Calculated properties

hexagonal La3AgGeSe7 in P63; r2SCAN+rVV10; hole eff. mass (ab plane): 1.0 m_0; hole effective mass along [001]: 2.6 m_0
Ba3SnTeS4 in Cmcm; r2SCAN+rVV10; a-axis hole effective mass: 0.48 m_0; b-axis hole effective mass: 3.3 m_0; hole effective mass along [001]: 26 m_0
monoclinic K2Cd2SeS2 in C2/m; r2SCAN+rVV10; b-axis hole effective mass: 0.41 m_0; hole effective mass at 11° from the a axis: 7.6 m_0; m_h at 11° to the (001) plane normal: 26 m_0
monoclinic LiTl2US4 in P2/m; r²SCAN; m_h at 7° to the (001) plane normal: 2.4 m_0; b-axis hole effective mass: 14 m_0; hole effective mass at 7° from the a axis: 28 m_0
Hf2Ni2InBi in I-42d; r²SCAN; hole eff. mass (ab plane): 0.74 m_0; hole effective mass along [001]: 0.75 m_0
trigonal HfSnCl6 in P-31c; r2SCAN+rVV10; hole eff. mass (ab plane): 4.1 m_0; hole effective mass along [001]: 3.1 m_0
monoclinic C11H13N5O4 in P21; r2SCAN+rVV10; b-axis hole effective mass: 4.8 m_0; a-axis hole effective mass: 9.9 m_0
monoclinic CoCl2·6H2O in C2/m; r2SCAN+U+rVV10; b-axis hole effective mass: 9.6 m_0; effective mass of holes at 13° to the bc-plane normal: 48 m_0
triclinic KMnTiS3 in P-1; r²SCAN; m_h* (14° from b): 4.2 m_0; hole effective mass at 6° from the c axis: 5.3 m_0
tetragonal Mg14FeVO16 in P4/mmm; r2SCAN+U; hole effective mass along [001]: 29 m_0
monoclinic LiSO3F in C2/m; r2SCAN+rVV10; hole effective mass at 2° from the a axis: 8.2 m_0; b-axis hole effective mass: 8.8 m_0; m_h at 2° to the (001) plane normal: 19 m_0
Tl2IBr in P4/mmm; r2SCAN+rVV10; hole eff. mass (ab plane): 0.29 m_0; hole effective mass along [001]: 0.76 m_0
trigonal Li3ScP2 in P-3m1; r²SCAN; hole eff. mass (ab plane): 0.91 m_0; hole effective mass along [001]: 0.14 m_0
trigonal SrCrTeO6 in P-31c; r²SCAN; hole eff. mass (ab plane): 8.2 m_0
RbNbMoO6 in P3; r²SCAN; hole eff. mass (ab plane): 6.5 m_0; hole effective mass along [001]: 10 m_0
C30H12F6N2O2S4 in P-1; r2SCAN+rVV10; hole effective mass at 18° from the a axis: 6.2 m_0; effective hole mass 22° away from the [1−1−1] direction: 35 m_0; effective hole mass 22° away from the [01−1] direction: 45 m_0
orthorhombic Rb2NpF6 in Cmcm; r²SCAN; hole effective mass along [001]: 30 m_0
monoclinic FrK5Cl6 in C2/m; r2SCAN+rVV10; effective hole mass 4° away from the [101] direction: 5.1 m_0; b-axis hole effective mass: 8.3 m_0; effective hole mass 3° away from the [10−1] direction: 26 m_0
monoclinic Na3Ba2PaS6 in C2/m; r2SCAN+rVV10; effective hole mass 7° away from the [10−1] direction: 1.2 m_0; b-axis hole effective mass: 1.9 m_0; effective hole mass 12° away from the [101] direction: 2.1 m_0
C14H16N2OS in P21; r2SCAN+rVV10; b-axis hole effective mass: 5.7 m_0
triclinic C6H17Cl3GeO2P2 in P-1; r2SCAN+rVV10; b-axis hole effective mass: 24 m_0
trigonal Na6OTe2 in P-3m1; r²SCAN; hole eff. mass (ab plane): 1.5 m_0; hole effective mass along [001]: 1.7 m_0
triclinic BaAg2Te2Se6 in P-1; r2SCAN+rVV10; effective hole mass 4° away from the [110] direction: 0.27 m_0; effective hole mass 16° away from the [1−1−1] direction: 0.49 m_0; effective hole mass 21° away from the [1−11] direction: 1.4 m_0
monoclinic CsSnI2Cl in Cm; r2SCAN+rVV10; b-axis hole effective mass: 0.049 m_0; a-axis hole effective mass: 0.053 m_0; hole effective mass along [001]: 0.20 m_0